Relaxed structures from a DFT study of the reaction Si2H6* → SiH3SiH2* + H* on Ni/Si-terminated NiSi(111) precovered with 1.3 iPr-amd per nm²

They can include metastable forms and reference structures, such as a clean host or a free molecule. Learned potentials proposed many of the starting structures, and made any amorphous part.

A slab (C16H34N4Ni56Si64), relaxed in rev-vdW-DF2 with the first 68 atoms held:
174
Lattice="12.7812 0 0 -2.3901 12.0786 0 0 0 25" pbc="T T F"
Si 12.391 1.375 6
Si 5.402 4.395 6
Si 11.195 7.415 6
Si 4.207 10.434 6
Ni 7.761 0.351 6.214
Ni 0.773 3.371 6.214
Ni 6.566 6.391 6.214
Ni -0.422 9.41 6.214
Si 2.795 2.331 6.349
Si 8.588 5.351 6.349
Si 1.6 8.37 6.349
Si 7.393 11.39 6.349
Si 8.068 2.721 6.425
Si 1.08 5.741 6.425
Si 6.873 8.76 6.425
Si -0.115 11.78 6.425
Ni 10.09 1.681 6.56
Ni 3.102 4.701 6.56
Ni 8.895 7.721 6.56
Ni 1.907 10.74 6.56
Si 5.46 0.657 6.774
Si 11.253 3.677 6.774
Si 4.265 6.697 6.774
Si 10.058 9.716 6.774
Ni 4.741 2.824 7.511
Ni 10.534 5.844 7.511
Ni 3.546 8.863 7.511
Ni 9.339 11.883 7.511
Ni 1.213 1.257 7.78
Ni 7.007 4.277 7.78
Ni 0.018 7.296 7.78
Ni 5.811 10.316 7.78
Si 7.483 0.404 8.517
Si 0.494 3.424 8.517
Si 6.288 6.443 8.517
Si -0.701 9.463 8.517
Ni 8.646 2.4 8.731
Ni 1.658 5.42 8.731
Ni 7.451 8.439 8.731
Ni 0.463 11.459 8.731
Si 10.668 1.36 8.866
Si 3.16 1.75 8.942
Si 3.68 4.379 8.866
Si 8.953 4.77 8.942
Si 9.473 7.399 8.866
Si 1.965 7.789 8.942
Si 2.485 10.419 8.866
Si 7.758 10.809 8.942
Ni 5.182 0.71 9.077
Ni 10.975 3.73 9.077
Ni 3.987 6.749 9.077
Ni 9.78 9.769 9.077
Si 6.345 2.706 9.291
Si -0.643 5.725 9.291
Si 5.15 8.745 9.291
Si -1.838 11.765 9.291
Ni -0.167 1.853 10.028
Ni 5.627 4.873 10.028
Ni -1.362 7.892 10.028
Ni 4.432 10.912 10.028
Ni 9.087 0.286 10.296
Ni 2.099 3.305 10.296
Ni 7.892 6.325 10.296
Ni 0.903 9.345 10.296
Si 8.368 2.453 11.033
Si 1.38 5.472 11.033
Si 7.173 8.492 11.033
Si 0.185 11.512 11.033
Ni 3.716 1.427 11.237
Ni 9.538 4.465 11.247
Ni 8.323 10.48 11.232
Ni 2.522 7.496 11.291
Si 5.732 0.372 11.4
Si 11.548 3.387 11.416
Si 4.517 6.407 11.414
Si 10.353 9.431 11.425
Si 2.842 9.863 11.424
Si 11.017 0.771 11.482
Si 4.016 3.804 11.493
Si 9.834 6.832 11.473
Ni 4.848 8.775 11.529
Ni 6.055 2.731 11.596
Ni -0.941 5.765 11.585
Ni -2.129 11.8 11.572
Si 7.262 4.71 11.702
Si 1.423 1.736 11.797
Si 0.231 7.763 11.792
Si 6.03 10.789 11.791
Ni 7.671 0.887 12.525
Ni 0.695 3.928 12.56
Ni 6.429 6.915 12.605
Ni -0.482 9.957 12.631
Ni 9.951 2.338 12.846
Ni 1.754 11.383 12.824
Ni 8.697 8.342 12.855
Ni 3.01 5.362 12.955
Si 3.366 1.323 13.626
Ni 3.351 9.411 13.602
Si 7.963 10.423 13.614
Ni 11.49 0.458 13.71
Ni 4.484 3.409 13.717
Si 9.238 4.364 13.665
Ni 10.231 6.475 13.73
Si 2.148 7.386 13.67
Ni 6.889 4.328 13.822
Si 5.448 8.579 13.788
Si 6.257 2.092 13.934
Si 10.653 8.854 13.937
Si -1.747 11.429 13.914
Ni 1.032 1.618 13.996
Si 11.887 2.849 14.031
Si -0.56 5.408 13.954
Ni -0.156 7.684 13.994
Ni 5.593 10.787 13.981
Si 5.06 5.678 14.075
Si 9.288 0.549 14.214
Si 7.941 6.437 14.2
Si 2.274 3.519 14.26
Si 1.194 9.686 14.306
Si 3.471 11.663 14.305
H 3.181 5.757 15.749
N 5.177 6.155 15.9
H 9.444 7.277 15.926
H -0.846 9.698 15.866
N 7.483 6.714 15.967
H 7.24 0.528 16.092
N 1.096 10.298 16.068
N 3.085 11.583 16.141
H 8.168 9.284 16.421
H 3.369 8.088 16.458
C 3.858 5.976 16.593
C 6.298 6.463 16.574
C 8.681 7.2 16.727
C -0.203 9.946 16.73
C 2.038 11.001 16.741
C 6.603 0.131 16.904
H 0.137 7.812 16.876
H 5.374 10.382 16.896
H -0.709 12.063 16.922
H 4.216 3.877 16.99
H 5.499 1.976 17.196
C 3.3 7.27 17.194
C 8.516 8.632 17.239
H 9.234 5.178 17.296
H -2.012 10.946 17.333
H 2.237 7.11 17.422
C -0.927 11.108 17.424
C 3.757 4.74 17.494
C -0.154 8.646 17.535
H 2.692 4.505 17.64
H 9.494 9.008 17.575
C 5.117 11.188 17.602
C 6.236 1.363 17.736
C 9.29 6.195 17.712
H 10.357 6.434 17.839
H 7.143 1.973 17.866
H -1.162 8.427 17.92
H 6.054 11.687 17.893
C 6.278 6.42 18.081
H 3.792 7.598 18.122
H 7.816 8.74 18.08
C 1.896 11.158 18.235
H 6.594 5.412 18.398
H 0.532 8.67 18.393
H 3.824 0.049 18.472
H 4.215 4.859 18.485
H 5.288 6.603 18.488
H 6.965 7.139 18.523
H 4.682 10.737 18.507
H -0.696 11.202 18.494
H 5.843 1.133 18.735
H 8.827 6.197 18.707
H 1.281 10.371 18.669
H 2.873 11.129 18.72
